Formula  Symmetry  Method  Remark  Result  measured
Rb2GeP2  Ibam  G0W0 with the Bethe-Salpeter equation (from r²SCAN)  estimated for the indirect exciton, with the direct one at 2.09 eV  computed optical gap by G0W0 and the Bethe-Salpeter equation 1.77 eV  -
rhombohedral ZnAlPS  R3m  G0W0 with the Wannier-Mott model (from r²SCAN)  with the binding by the Wannier-Mott model  computed optical gap by G0W0 and the Bethe-Salpeter equation 3.38 eV; energy of the lowest direct exciton by G0W0 and the Bethe-Salpeter equation 3.38 eV  -
thortveitite-type indium germanate  C2/m  G0W0 with the Bethe-Salpeter equation (from r²SCAN)  -  computed optical gap by G0W0 and the Bethe-Salpeter equation 4.28 eV; energy of the lowest direct exciton by G0W0 and the Bethe-Salpeter equation 4.28 eV; binding energy of the lowest singlet exciton on G0W0's levels 0.28 eV  band gap 4.43 eV
tetragonal calcium selenate  I4_1/a  G0W0 with the Bethe-Salpeter equation (from r²SCAN)  -  computed optical gap by G0W0 and the Bethe-Salpeter equation 5.75 eV; energy of the lowest direct exciton by G0W0 and the Bethe-Salpeter equation 5.78 eV; computed binding energy of the exciton that the optical gap counts 1.25 eV  -